Computed values

Calculations on the band of the Si-O stretch of OH bonded to Si (mixed with the motion of the slab's own bonds; the lower in wavenumber of 2 such; one mode per cell) at the reacting site before the step O-HfCl3* + HCOOH → O-HfCl2(O2CH)* + HCl (earlier: HfCl4 binds at O-H and loses Cl as HCl) on α-cristobalite SiO2(101) with 4.9 single silanols per nm² (1.6 nm² cell) with GGA-PBEsol (remark: not checked against measurements; rough, from few k-points) yield a sum of the two in-plane components of the infrared intensity per cell of 120 km/mol.